Computed values

Q: What does HSE06 ΔSCF on r²SCAN+rVV10 geometries give for a Mo atom (bonded to 6 F, and to O of the surface) of intact adsorbed MoF6 on bare anatase TiO2(101) (coverage 0.86 per nm²) (remark: not checked against measurements; at best metastable, as a reacted form is lower; less sure, as electrons probably drifted into a level that the hole pulls down; less sure for a transition metal in a compound)?
A: The Mo 3d5/2 core-level shift with respect to Mo bound to 6 F atoms in gaseous MoF₆ is -3.21 eV.